Q: What does r2SCAN give for a Ga atom (neighbours O at 1.83, 1.93 and 2.05 Å; nearest metal Ga at 3.18 Å; 1.82 Å from the defect) with the most spin in its sphere at an O vacancy (charge +1; the missing O was bonded to 3 Ga; nearest metals Ga at 1.8 Å, Ga at 2.1 Å, Ga at 2.6 Å, Ga at 3.1 Å and Ga at 3.1 Å) in amorphous gallium zinc oxide with an atomic Ga:Zn ratio of 5:1 (remark: not checked against measurements; a learned potential made the glass; this method's Ga and In couplings were 30 to 70% too small in two measured radicals; the isotropic part lacks core polarization; this form is never the stable one in HSE06)?
A: The isotropic ⁶⁹Ga hyperfine coupling is 4263 MHz, the principal ⁶⁹Ga hyperfine value (smallest in size) is 4191 MHz, the principal ⁶⁹Ga hyperfine value (middle in size) is 4192 MHz and the principal ⁶⁹Ga hyperfine value (largest in size) is 4406 MHz.

Task: estimate the B2GP-PLYP-D3(BJ)//ωB97X-D3(BJ) result for cleavage of the CrOI2–O bond in gas-phase CrO2I2 (remark: not checked against measurements; the double hybrid and the other functionals disagree; spin-contaminated).
Answer: bond dissociation energy at 0 K 6.18 eV

Task: estimate the r²SCAN+rVV10 result for HF-modified hydroxylated α-quartz SiO2(0001), starting from 9.7 geminal silanols per nm² and adsorbing 1.4 HF per nm² (surface area of 1.44 nm² per cell).
Answer: shift of the vacuum level from the unmodified surface (against the potential deep in the slab) -0.34 eV

Q: What does HSE06 ΔSCF on r²SCAN+rVV10 geometries give for a Co atom (bonded to 6 O) of gaseous tris(acetylacetonato)cobalt (Co(acac)3) (isolated molecule) (remark: functionals disagree widely; less sure for a transition metal in a compound)?
A: The core-level Co 2p3/2 binding-energy shift (relative to Co bonded to 7 C in gaseous CoCp(CO)2) is 1.40 eV.

Q: What does r²SCAN+rVV10 give for the reaction SiH2Cl* → SiH2* + Cl* (decomposition of an adsorbed fragment; the group's Cl moves to a surface Si atom that is three or more bonds from its site, and its Si atom bonds to a surface Si atom that is two bonds from its site) at the two atoms of one dimer (Si-SiH2Cl and Si-Cl) on otherwise unpassivated Si(001)-(2×1) (A = 2.36 nm² per surface cell) (remark: a state with two lone dangling bonds may have a lower, spin-polarized form)?
A: The zero-point correction to the reaction energy is 0.00 eV.

Q: What does LC-ωPBE-D3(BJ)/SMD//B3LYP-D4 give for the Si(CH3)(NH2)2(NHSiH3) + H2O reaction yielding Si(OH)(CH3)(NH2)2 + SiH3(NH2) in water (1 molar in pure water, molecules treated as undissociated, explicit solvent omitted) (remark: checked against only a few measurements)?
A: The Gibbs energy of reaction at 25 °C is -37.4 kJ/mol.

Task: estimate the scalar-relativistic LDA result for an isolated pair of neutral Ni and Mo atoms (lowest electronic state found, relative to the separate atoms) (remark: not checked against measurements).
Answer: interaction energy (0.6 Å apart) 1005.1 eV, interaction energy (0.7 Å apart) 538.0 eV, interaction energy (0.8 Å apart) 301.1 eV, interaction energy (0.9 Å apart) 175.4 eV, interaction energy (1 Å apart) 104.2 eV and interaction energy (1.1 Å apart) 61.79 eV

Q: What does scalar-relativistic PBE0 give for the cesium–gold neutral-atom pair in isolation (energies in the center-of-mass system, collision at zero impact parameter, lowest state found) (remark: not checked against measurements)?
A: The distance of closest approach (at 1000 eV) is 0.780 Å and the distance of closest approach (at 3000 eV) is 0.573 Å.